DFT results

Within DFT (r2SCAN), the (110) facet of Sc6Al2N (Fm-3m, No. 225) is found to have a specific surface energy of 1.6 J m-2.

The (1-20) facet of Ca17CuMo5ReO36 (P1, No. 1) was studied in DFT (r2SCAN) (remark: may be polar), where its specific surface energy equals 0.9 J m-2.

Within DFT (r2SCAN), the (10-1) facet of Sc7Hf12TiMo4N24 (P1, No. 1) is found to have a specific surface energy of 2.1 J m-2.

Within r2SCAN+rVV10, the (001) surface of Ta2Se (P4/nmm) is found to have a specific surface energy of 0.3 J m-2.

Within DFT (r2SCAN), the (001) facet of Rb4Nb9O16 (Cm, No. 8) is found to have a specific surface energy of 0.2 J m-2.

Within r2SCAN+D4, the (0001) facet of Sb9Te (R-3m, No. 166) is found to have a specific surface energy of 0.2 J m-2.

Within DFT (r2SCAN), the (11-24) facet of quartz-type BPO4 (P3_121, No. 152) is found to have a specific surface energy of 1.0 J m-2.

Within r2SCAN+rVV10, the (102) surface of HgZnSe2 (I-42d) is found to have a specific surface energy of 0.4 J m-2.